DFT results

Ta2Ti6Si5Ge3 [Pm], Mo substituting for Ta (next to 3 Ge, 5 Si, 2 Ta and 2 Ti), 1 in 4
functional: OFR2
remark: doubtful: it includes the strain energy of another functional's geometry
substitutional energy: 0.38 eV

ReO3-type tungstic oxide, Mn substitutional on W, 1 in every 8 substituted
functional: SCAN+rVV10
remark: doubtful: the cell isn't fully relaxed
substitutional energy: 5.40 eV

Ge2Rh4Zn [P4/mmm, no. 123], Cd substitutional on Zn, 1 in every 4 substituted
functional: DFT-r2SCAN
substitutional energy: 1.51 eV

Na2O7TeU [Ama2, no. 40], Ca substitutional on Na (8-fold site), 1 in every 8 substituted
functional: DFT-PBEsol
substitutional energy: -2.57 eV